Ba8Mn8O21 (Pm) by r²SCAN+U → per-atom electron population of the occupied Ba(5p) states 5.9, normalized first moment of the occupied Ba 5p projected density of states about the VBM -11.44 eV, per-atom electron population of the occupied Mn(3d) states 4.9, normalized first moment of the occupied Mn 3d projected density of states about the VBM -3.87 eV, per-atom electron population of the occupied O(2p) states 5.2, normalized first moment of the occupied O 2p projected density of states about the VBM -2.91 eV
Ru3Ge7 (Im-3m) by r2SCAN → CIELAB lightness L* 69, CIELAB a* 2, CIE 1976 b* coordinate -10, C*ab 10
VN3S2Br2 (P-1) by r²SCAN+rVV10 → E above hull 321 meV per atom, cohesive energy (E_coh) 3.78 eV atom⁻¹, D_calc 3.23 g/cc
Ca2PtIn6 (P-3m1) by r2SCAN → calculated E_gap with SO coupling 0.00 eV
CsAcPdO3 (C2/m) by r²SCAN shifted to the HSE06 gap → long-wavelength index of refraction 2.15, ε_inf 4.61, optical constant n at 589 nm 2.25, birefringence Δn at long wavelengths 0.270, double refraction for 589 nm light 0.381, lowest photon energy with direct absorption coefficient α_dir ≥ 1 μm⁻¹ 3.06 eV
Tl3Bi2UTe6 (C2/m) by r²SCAN+rVV10 → abs(m_spin) on U (SOC) 2.52 μB
Zr6CoAl2 (P-62m) by r2SCAN → mean atomic volume 20.2 Å³ per atom
RbBaVF6 (P3m1) by r²SCAN+U → saturation magnetisation μ_0M_s 0.17 T
Ti6RuZn5 (Cmmm) by r2SCAN → compression modulus 139 GPa
C14H10O4S2 (C2/c) by r²SCAN+rVV10 → mean atomic volume 10.3 Å³ per atom
Fe3Ir (R-3m) by r2SCAN → saturation magnetisation μ_0M_s 2.16 T, spin polarization of the density of states at the Fermi level -20 %
BaTi6O11 (Cmc2_1) by HSE06 → calculated electronic band gap 1.23 eV
SrVTeO6 (P312) by r2SCAN → per-atom electron population of the occupied O(2p) states 5.0, normalized first moment of the occupied O 2p projected density of states about the VBM -4.04 eV
Pt2AgZn (R-3m) by r2SCAN → ε2 at 0.5 eV excluding the intraband (Drude) term 31, ε2 at 0.75 eV excluding the intraband (Drude) term 22, ε2 at 1 eV excluding the intraband (Drude) term 16, ε2 at 1.25 eV excluding the intraband (Drude) term 12, ε2 at 1.5 eV excluding the intraband (Drude) term 12, ε2 at 2 eV excluding the intraband (Drude) term 12
BaCuSb2 (Cmcm) by r²SCAN+rVV10 → Ba 5d partial density of states at the Fermi level per eV per Ba atom 0.16, Cu 3d partial density of states at the Fermi level per eV per Cu atom 0.10, Sb 5s partial density of states at the Fermi level per eV per Sb atom 0.040, Sb 5p partial density of states at the Fermi level per eV per Sb atom 0.35
LaPt2P2 (P4/nmm) by r2SCAN → ⟨q_Bader⟩(La) 1.67 e, ⟨q_Bader⟩(Pt) -0.62 e, ⟨q_Bader⟩(P) -0.22 e
ZrAl2Si (I-4m2) by r2SCAN → ε2 at 3 eV excluding the intraband (Drude) term 37, ε2 at 5 eV excluding the intraband (Drude) term 13
NbMoB3 (Cmcm) by r2SCAN → E_f -0.67 eV atom⁻¹
Mo2O2(PO4)(P2O7) (P-1) by HSE06 → calculated Eg^dir 1.06 eV
ScVO4 (P21/c) by r2SCAN → electron effective mass m* 1.30 m₀
K2C3O3N3H (Cmcm) by r2SCAN → average Bader volume of K 19.4 Å^3, average Bader volume of C 4.3 Å^3, average Bader volume of O 16.4 Å^3, average Bader volume of N 15.0 Å^3, average Bader volume of H 2.1 Å^3
LaPd3Pt2 (P6/mmm) by r2SCAN → distance between the nearest palladium and platinum atoms 2.70 Å, distance between the nearest lanthanum and platinum atoms 3.12 Å
Sc3IrGa5 (P-62m) by r2SCAN → CIELAB lightness L* 78, CIELAB a* -4, CIE 1976 b* coordinate 3, C*ab 5
TlAuPaTe3 (P2_1/m) by r²SCAN+rVV10 → mean atomic volume 32.8 Å³ per atom
FePd4CuGa2 (P4/mmm) by r2SCAN → resistivity × MFP, worst axis 32.2 ×10⁻¹⁶ Ω m²
FeV4O12 (P1) by r²SCAN+U → distance between the nearest vanadium and oxygen atoms 1.61 Å, distance between the nearest iron and oxygen atoms 1.95 Å
TaVPt6 (P4/mmm) by r2SCAN → compression modulus 259 GPa
Zr5CoSb3 (P6_3/mcm) by r2SCAN → maximum sphere-projected spin moment 1.37 μB, average spin splitting within 1 eV below the valence band maximum 0.063 eV, splitting between spin-up and spin-down bands averaged over the bottom 1 eV of empty states 0.054 eV, maximal spin polarization P of the charge current 0.0 %, energy of the most stable non-altermagnetic spin configuration with respect to the most stable altermagnetic one 0.4 meV per magnetic atom
Rb2TlBiBr6 (P2_1/c) by r²SCAN+rVV10 → Vzz at the Rb nucleus -1.82 ×10²¹ V/m², η of the EFG at Rb 0.61, modulus of the rubidium nuclear quadrupole coupling e²Qq/h 5.89 MHz, highest NQR transition frequency for Rb 3.12 MHz, Vzz at the Tl nucleus 3.85 ×10²¹ V/m², η of the EFG at Tl 0.45
Ba6AlSb2 (P-62m) by r²SCAN+rVV10 (remark: metallic, and in good metals electrons carry most of the heat) → B/G 3.10, P-wave velocity VP 2.60 km/s, shear wave velocity 1.24 km/s, mean acoustic wave velocity 1.39 km/s, θD 119 K, minimum lattice thermal conductivity κ_min 0.23 W m-1 K-1
Ba2SrSnO (Imma) by r²SCAN+rVV10 → calculated electronic band gap 0.00 eV
La2CoCu3 (Pmm2) by r2SCAN → per-atom electron population of the occupied La(5d) states 2.4, occupied La 5d band center relative to the Fermi level -2.20 eV, per-atom electron population of the occupied La(4f) states 0.2, occupied La 4f band center relative to the Fermi level -1.79 eV, per-atom electron population of the occupied Co(3d) states 7.8, occupied Co 3d band center relative to the Fermi level -1.89 eV